DFT results

- Ru(C2H5)Cp adsorbed on Ru(0001): r²SCAN+rVV10//rev-vdW-DF2 (remark: the same calculation in rev-vdW-DF2 missed its lab check) energy of formation from Ru(s), CH4(g) and H2(g) 6.75 eV
- oxygen interstitial in melt-quenched amorphous InGaZnO4 (270 K/ps), at a site where it rests at charge 0 as a peroxide ion, with O bonded to Zn at 1.94 Å, Zn at 1.98 Å, and O bonded to Zn at 1.93 Å, In at 2.15 Å, Fermi level at the conduction band minimum, against ½O2: HISS (remark: a learned potential made the glass; not checked against measurements, and a related check on crystals missed; one site in one model) E_f (q = 0) 0.94 eV, E_f (q = -2) -1.16 eV
- an interstitial O2 molecule in amorphous In-Ga oxide (In:Ga = 1:1), at a site beside a void where it rests at charge 0 as a triplet O2 molecule, with O bonded to In at 2.43 Å, and O bonded to In at 2.42 Å, Fermi level at the conduction band minimum, against O2 gas: r2SCAN (remark: a learned potential made the glass; not checked against measurements, and a related check on crystals missed; without dispersion; one site in one model) E_f (q = 0) 1.33 eV, E_f (q = -1) 0.71 eV, E_f (q = -2) 0.68 eV
- F on O's site in amorphous In-Ga oxide (In:Ga = 1:2), at an O site originally bonded to Ga at 1.85 Å, In at 2.12 Å, In at 2.19 Å, Ga at 2.21 Å, Fermi level at the conduction band minimum, against ½F2 and ½O2: HSE06 (relaxed in HSE06) (remark: a learned potential made the glass; not checked against measurements; one site in one model; the ion has left its site, so it's more like an interstitial near a neutral vacancy) E_f (q = -1) 0.87 eV
- CFO adsorbed on the Ir (211) facet: rev-vdW-DF2 (remark: this method missed its lab check) formation energy ΔEf with respect to gaseous H2O, CH4, HF and H2 0.94 eV
- Si-terminated hexagonal MoSi2(10-11) with adsorbed CH2CCH: rev-vdW-DF2 (remark: this method missed its lab check) formation energy relative to CH4(g) and H2(g) 2.60 eV
- one F atom replacing one O atom in a-Ga2O3, site-averaged, EF at the CBM, relative to ½F2 and ½O2: HSE06 (remark: a learned potential made the glass; not checked against measurements) E_f (q = +1) 0.44 eV, E_f (q = -1) 0.38 eV
- one absorbed water molecule (undissociated or split into a hydroxyl pair) in an amorphous oxide with cation ratio In:Ga:Zn = 10:1:1, at a site beside a void where it rests at charge 0 as two hydroxyls, with O bonded to In at 2.12 Å, In at 2.14 Å, and O bonded to In at 2.12 Å, In at 2.18 Å, Fermi level at the conduction band minimum, against water vapour: HISS (remark: a learned potential made the glass; not checked against measurements, and a related check on crystals missed; without dispersion; one site in one model) E_f (q = 0) -1.29 eV
- chlorine interstitial (Cl_i) in amorphous Ga-Zn oxide with Ga:Zn = 1:2, for EF at the CB minimum and ½Cl2 as the reservoir, at the position where Cl settles at charge -1 as chloride, with bond distances to Zn of 2.34, 2.39 and 2.55 Å: r2SCAN (remark: a learned potential made the glass; not checked against measurements; one site in one model) E_f (q = -1) -1.34 eV
- one absorbed water molecule (undissociated or split into a hydroxyl pair) in an amorphous oxide with cation ratio In:Ga:Zn = 1:1:2, at a site beside a void where it rests at charge 0 as two hydroxyls, with O bonded to Ga at 1.86 Å, In at 2.21 Å, and O bonded to Zn at 1.96 Å, Zn at 2.11 Å, In at 2.22 Å, Fermi level at the conduction band minimum, against water vapour: r2SCAN (remark: a learned potential made the glass; not checked against measurements, and a related check on crystals missed; without dispersion; one site in one model) E_f (q = 0) -1.18 eV
- CHNH adsorbed on Cu(111): r²SCAN+rVV10//rev-vdW-DF2 (remark: the same calculation in rev-vdW-DF2 missed its lab check) energy of formation from CH4(g), NH3(g) and H2(g) 2.35 eV
- molecular N2 interstitial defect in amorphous GaZnO (Ga/Zn = 1/1), at a site next to a void, relaxing in charge state 0 to molecular N2 with one N not bonded to any metal and the other bonded to Zn at 2.21 Å, Fermi level at the CBM, relative to N2 gas: HSE06 (relaxed in HSE06) (remark: a learned potential made the glass; not checked against measurements; without dispersion; one site in one model) E_f (q = 0) 0.95 eV
- Rh(CH2CHCH2)(CO) adsorbed on the Rh (111) facet: optB88-vdW//rev-vdW-DF2 (remark: the same calculation in rev-vdW-DF2 missed its lab check) ΔEf [Rh(s), CH4(g), H2O(g), H2(g) reference] 3.50 eV
- NbC (Fm-3m), neutral Nb vacancy: RPBE on r²SCAN geometries (remark: not checked against measurements; the ideal crystal is unstable in this method) defect formation energy with the Nb chemical potential set to bulk Nb 4.22 eV
- O vacancy near the amorphous SiO2/amorphous InGaZnO4 interface, at a depth of 3.0 Å in amorphous SiO2 from interface 2, 2-fold coordinated by Si, EF = E_VBM of a-InGaZnO4, relative to molecular O2: r2SCAN (remark: one site in one model; not checked against measurements) E_f (q = +1) 4.36 eV, E_f (q = 0) 6.02 eV
- H interstitial near the Si4O5N2–Si(001) interface, 1.3 Å into the Si from interface 1, bonded to 1 Si at charge +1, bonded to 1 Si at charge -1, Fermi level at the VBM of Si, against H2 molecules: HSE06 (remark: one site in one model; a lower state of another sort isn't counted; not checked against measurements) E_f (q = 0) 1.12 eV
- cyclo[CH(SiCl2)CHCHCHCH] on the (111) face of C54 TiSi2, Si-terminated: optB88-vdW//rev-vdW-DF2 (remark: the same calculation in rev-vdW-DF2 missed its lab check) formation energy ΔEf with respect to gaseous HCl, SiH4, CH4 and H2 3.09 eV
- adsorbed Ta(HCl)(NH2)Cl3 species on the N-terminated (10-11) facet of ε-phase TaN: rev-vdW-DF2 (remark: this method missed its lab check) ΔEf [Ta(s), HCl(g), NH3(g), H2(g) reference] -7.28 eV
- Ru-Ti compound RuTi (Pm-3m), neutral Ru vacancy, chemical-potential range limited by precipitation of the pure elements or by vacancies forming spontaneously, without other compounds as competing phases: r2SCAN (remark: not checked against measurements) formation energy in the Ru-rich limit 2.89 eV, formation energy in the Ti-rich limit 1.19 eV
- atomic N on Mo(321): optB88-vdW//rev-vdW-DF2 (remark: the same calculation in rev-vdW-DF2 missed its lab check) formation energy relative to NH3(g) and H2(g) -0.89 eV
- Ni(CH3C(O)CHC(CH2)O) adsorbed on Ni/Si-terminated NiSi(010) (axes b < a < c): optB88-vdW//rev-vdW-DF2 (remark: the same calculation in rev-vdW-DF2 missed its lab check) ΔEf [Ni(s), CH4(g), H2O(g), H2(g) reference] 3.35 eV
- one absorbed water molecule (undissociated or split into a hydroxyl pair) in an amorphous oxide with cation ratio In:Ga:Zn = 1:2:1, at a site beside a void where it rests at charge 0 as two hydroxyls, with O bonded to Ga at 1.94 Å, Zn at 2.23 Å, In at 2.29 Å, and O bonded to Ga at 2.10 Å, Ga at 2.13 Å, Zn at 2.44 Å, Fermi level at the conduction band minimum, against water vapour: HSE06 (remark: a learned potential made the glass; not checked against measurements, and a related check on crystals missed; without dispersion; one site in one model) E_f (q = 0) -0.31 eV
- single N-for-O substitution in an amorphous oxide with cation composition In:Ga:Zn = 5:1:6, Fermi level at the conduction band edge, reference states ½N2 and ½O2, oxygen site with original nearest neighbors Ga (1.84 Å) and In (2.06, 2.16 Å): r2SCAN (remark: a learned potential made the glass; not checked against measurements, and a related check on crystals missed; a single hole may be bound too weakly; one site in one model) E_f (q = 0) 4.59 eV
- interstitial H near the interface of pseudomorphic Si0.5Ge0.5 on Si(001), 4.1 Å into the Si from interface 1, bonded to 2 Si at charge +1, bonded to 1 Si at charge -1, Fermi level at the VBM of Si0.5Ge0.5, against H2 molecules: HISS (remark: one site in one model; not checked against measurements) E_f (q = +1) 1.22 eV, E_f (q = 0) 1.86 eV, E_f (q = -1) 2.24 eV
- CH3N(C)CHCN(C)CH3 adsorbed on the Co (0001) facet: rev-vdW-DF2 (remark: this method missed its lab check) energy of formation from CH4(g), NH3(g) and H2(g) 7.23 eV
- F on O's site in amorphous In-Zn oxide (In:Zn = 1:5), at an O site originally bonded to Zn at 1.94 Å, Zn at 1.94 Å, Zn at 1.96 Å, Zn at 1.96 Å, Fermi level at the conduction band minimum, against ½F2 and ½O2: r2SCAN (remark: a learned potential made the glass; not checked against measurements; one site in one model; in a larger cell the conduction band may take its electrons; includes a lasting rearrangement of the glass) E_f (q = -1) 0.81 eV
- Al(N(CH3)2)2 adsorbed on Al/Ir-terminated IrAl(110): RPBE//rev-vdW-DF2 (remark: the same calculation in rev-vdW-DF2 missed its lab check) ΔEf [Al(s), CH4(g), NH3(g), H2(g) reference] 2.71 eV
- Al(CH3)2Cp adsorbed on Al-terminated θ-CuAl2(001): r²SCAN+rVV10//rev-vdW-DF2 (remark: the same calculation in rev-vdW-DF2 missed its lab check) formation energy (against Al(CH3)2Cp(g)) -1.21 eV, energy of formation from Al(s), CH4(g) and H2(g) 6.67 eV
- Ti(N(CH3)2)Cl adsorbed on N/Ti-terminated TiN(100): RPBE//rev-vdW-DF2 (remark: the same calculation in rev-vdW-DF2 missed its lab check) formation energy E_f with respect to solid titanium and gaseous CH4, NH3, HCl and H2 0.67 eV
- interstitial O in amorphous Ga-Zn oxide (Ga:Zn = 2:1), at a site where it rests at charge 0 as a peroxide ion, with O bonded to Ga at 1.85 Å, Ga at 1.97 Å, and O bonded to Zn at 2.03 Å, Ga at 2.13 Å, Fermi level at the conduction band minimum, against ½O2: DD-PBE0 (remark: a learned potential made the glass; not checked against measurements, and a related check on crystals missed; a single hole may be bound too weakly; one site in one model) E_f (q = -1) 0.07 eV
- Co(CH3CH(CH3)NC(CH2)NCH(CH3)CH3)(iPr-amd) adsorbed on Si-terminated CoSi2(111), iPr-amd: N,N'-diisopropylacetamidinate: rev-vdW-DF2 (remark: this method missed its lab check) ΔEf [Co(s), CH4(g), NH3(g), H2(g) reference] 12.22 eV
- W(OH)F4 adsorbed on the W (110) facet: optB88-vdW//rev-vdW-DF2 (remark: the same calculation in rev-vdW-DF2 missed its lab check) ΔEf [W(s), HF(g), H2O(g), H2(g) reference] -5.28 eV